SiH<sub>3</sub>N(CH<sub>3</sub>)<sub>2</sub> adsorbed on Co-precovered (5.4 nm⁻²) Si-terminated CoSi<sub>2</sub>(111), 1.12 nm² cell
functional: rev-vdW-DF2
remark: an adsorbed state may be short-lived; it may split as it lands
minimum adsorbate–surface N–Co distance: 2.03 Å
minimum adsorbate–surface Si–Co distance: 2.31 Å
shortest Si(adsorbate)–Si(surface) bond length: 2.70 Å
minimum adsorbate–surface H–Co distance: 1.52 Å
C–N bond length in the adsorbate: 1.49 Å
N–Si bond length in the adsorbate: 1.86 Å